Simulation summary

crystal, space group, case, theory, remark, result
Cu2CoB2O6 (10-1), P21/c, "top layer O, then 2 Cu and 2 O", r²SCAN+U, -, surface energy γ 0.53 J/m^2
Pd5In3 (201), Pbam, "top layer Pd2In, then PdIn", r2SCAN, -, surface energy γ 1.11 J/m^2
Sr2Fe3O3Se2, Pbam, "(100) surface, ending in Fe over O", r2SCAN, -, surface energy γ 0.89 J/m^2
V4CP2, P-62m, "neutral phosphorus-site vacancy, site 1b at 0 0 0.5, P-rich", r2SCAN, -, defect formation energy 1.90 eV
farringtonite-type MgCo2(PO4)2 (010), -, "top layer CoO (out of CoO2), then PO, O (out of CoO2) and O, from the bulk band edges", r²SCAN+U, -, ionization potential (IP) 4.86 eV
monoclinic HfO2, P21/c, S on O's site next to interstitial F, HSE06, S_O–F_i can rearrange into a lower defect; the host may rearrange around F_i(0); F_i can rearrange into a lower defect, binding energy for neutral pair from neutral constituents (> 0 is attractive) 1.48 eV
Ag2HgGeTe2Se2 (001), C2, "top layer a half-occupied layer of Hg, then Te, from the bulk band edges", HSE06, -, electron affinity 4.73 eV
In3GaP4, P-43m, oxygen incorporated on the phosphorus sublattice, r²SCAN with HSE06 band edges, -, transition level ε(0/+) measured from the VBM 1.20 eV; transition level ε(0/+) measured down from the CBM 0.37 eV; transition level ε(-/0) measured from the VBM 1.26 eV; transition level ε(-/0) measured down from the CBM 0.31 eV
BiInTeS2, P21/m, Bi vacancy, HSE06, -, transition level ε(3-/-) measured from the VBM 0.93 eV; transition level ε(3-/-) measured down from the CBM 0.68 eV
Hg2BeTe3, Cmc21, Li on Be's site, DD-RSH-CAM, -, transition level ε(-/0) measured from the VBM 0.02 eV; transition level ε(-/0) measured down from the CBM 1.41 eV
L10 NiPt, P4/mmm, dilute La solute, r2SCAN, it replaces Ni, heat of solution ΔH_sol at the solubility limit 3.96 eV; volume change ΔV 20.3 Å³ per solute atom
InGaZnO4, P2/m, "Ga on Zn's site next to N on O's site, an ordered alloy", HSE06, -, binding energy for EF at midgap (> 0 is attractive) 0.24 eV; binding energy for EF at the CBM (> 0 is attractive) 0.87 eV; binding energy for neutral pair from neutral constituents (> 0 is attractive) 1.73 eV
MgZn3S4, I-42m, "zinc-site vacancy, site 4d at 0 0.5 0.25", r²SCAN with HSE06 band edges, -, transition level ε(0/2+) measured from the VBM 0.65 eV; transition level ε(0/2+) measured down from the CBM 2.96 eV; transition level ε(2-/-) measured from the VBM 1.63 eV; transition level ε(2-/-) measured down from the CBM 1.99 eV
KSi2P3 (11-1), C2/c, "top layer Si, then 2 P and 2 P", r2SCAN, -, calculated Eg(surface) 0.09 eV
calcite-type scandium borate, R-3c, europium incorporated on the scandium sublattice, r²SCAN with HSE06 band edges, -, no-phonon line energy for hole trapping by the defect in charge state -1 4.27 eV; lattice relaxation energy for hole capture by the -1 charge state 0.77 eV; mean phonon energy ħω for hole capture at q = -1 80 meV; Huang–Rhys factor (lower bound) for hole capture in the -1 charge state 9.6; classical energy barrier for hole capture by multiphonon emission at charge -1 3.98 eV; PL peak position for radiative hole capture by the -1 charge state 3.50 eV
Pd0.5Ni0.5Te2, P-3m1, randomly mixed alloy, r²SCAN+rVV10, -, E_f -0.29 eV atom⁻¹
Zn3BeSe4, P-43m, "beryllium-site vacancy, in the growth that favours it most", r²SCAN with HSE06 band edges, -, formation energy in the +2 charge state with the Fermi level at the valence band maximum 1.78 eV; formation energy in the -1 charge state with the Fermi level at the valence band maximum 2.39 eV; formation energy in the -2 charge state with the Fermi level at the valence band maximum 3.42 eV
tetragonal zirconium oxide, -, molybdenum incorporated on the zirconium sublattice, r²SCAN with HSE06 band edges, -, unpaired electron number in the q = +2 state 0.00; unpaired electron number in the q = +1 state 1; unpaired electron number in the q = 0 state 2; unpaired electron number in the q = -1 state 1; unpaired electron number in the q = -2 state 0.00
BN (boron nitride), F-43m, "interstitial ruthenium diffusion, zinc-blende, 2+ charge state", HSE06, -, 3D migration energy barrier Em 3.87 eV
K2Zn2Si8O19, C2, "(100) surface, ending in O over ZnSiO", r2SCAN, -, change in distance of the outermost O atoms from the slab midplane on relaxation -0.34 angstrom
CuSbS3, R-3, tungsten incorporated on the antimony sublattice, HSE06, -, transition level ε(0/+) measured from the VBM 0.55 eV; transition level ε(0/+) measured down from the CBM 0.32 eV
α-strontium metatantalate (100), -, "top layer 2 O, then Sr", r2SCAN, -, surface energy γ 1.35 J/m^2
La8Cu3O16 (010), P1, "top layer 2 O, then La, from the bulk band edges", HSE06, -, electron affinity 4.13 eV
beta-PbO, Pbcm, interstitial O, DD-RSH-CAM, -, transition level ε(0/2+) measured from the VBM 1.04 eV; transition level ε(0/2+) measured down from the CBM 2.34 eV; transition level ε(2-/0) measured from the VBM 2.27 eV; transition level ε(2-/0) measured down from the CBM 1.11 eV